First-principles data

r²SCAN run on Ba2La3Si7 (space group P-62m) finished: electrons per atom (filled shells, Si 3p) = 3.0, band centre from the Fermi level (filled shells, Si 3p) = -3.03 eV
r²SCAN run on monoclinic K₂CdTl₃ (space group Cm, monoclinic) finished: electrons per atom (filled shells, K 3p) = 6.0, band centre from the Fermi level (filled shells, K 3p) = -15.30 eV, electrons per atom (filled shells, Cd 4d) = 10, band centre from the Fermi level (filled shells, Cd 4d) = -9.14 eV, electrons per atom (filled shells, Tl 6s) = 1.6, band centre from the Fermi level (filled shells, Tl 6s) = -6.38 eV
r²SCAN+U run on trigonal Ba₃Fe₂ScO₉ (space group P3̄m1, trigonal) finished: electrons per atom (filled shells, O 2p) = 5.1, band centre from the Fermi level (filled shells, O 2p) = -1.94 eV
r²SCAN run on monoclinic Sr₂ZnGeN (space group P2₁/m, monoclinic) finished: electrons per atom (filled shells, N 2p) = 4.8, band centre from the Fermi level (filled shells, N 2p) = -1.58 eV
r²SCAN run on LaRuAl3 (space group P63/mmc) finished: electrons per atom (filled shells, Al 3p) = 1.9, band centre from the Fermi level (filled shells, Al 3p) = -2.81 eV
r²SCAN run on monoclinic Ti₂Cr₄Si₃C₃ (space group C2/c, monoclinic) finished: electrons per atom (filled shells, Ti 3d) = 2.9, band centre from the Fermi level (filled shells, Ti 3d) = -2.95 eV, electrons per atom (filled shells, Cr 3d) = 5.2, band centre from the Fermi level (filled shells, Cr 3d) = -2.87 eV, electrons per atom (filled shells, Si 3p) = 2.9, electrons per atom (filled shells, C 2p) = 3.2
r²SCAN run on wülfingite (zinc hydroxide) finished: electrons per atom (filled shells, Zn 3d) = 9.9, band centre from the valence band top (filled shells, Zn 3d) = -3.68 eV, electrons per atom (filled shells, O 2p) = 5.2, band centre from the valence band top (filled shells, O 2p) = -2.84 eV, electrons per atom (filled shells, H 1s) = 0.3, band centre from the valence band top (filled shells, H 1s) = -5.64 eV
r²SCAN run on KTeF5 (space group Pbcm) finished: electrons per atom (filled shells, F 2p) = 5.6, band centre from the valence band top (filled shells, F 2p) = -2.81 eV